First-principles data

Within SCAN, IrCuAl2 (space group Fm-3m) is found to have a computed bandgap energy of 0.00 eV.
MgPb3SnS5 (space group R3m) (-2.4% uniaxial deformation along [0001]) was studied in PBEsol (remark: doubtful: the gap is so narrow that the bands may be crossed or inverted), where its computed bandgap energy equals 0.08 eV.
GdIr2Si2 (space group I4/mmm) (ε_biax = +2% in the (001) plane) was studied in HSE06, where its computed bandgap energy equals 0.00 eV.
Cd2Ge2PAs3 (space group C2) was studied in PBEsol, where its computed bandgap energy equals 0.00 eV.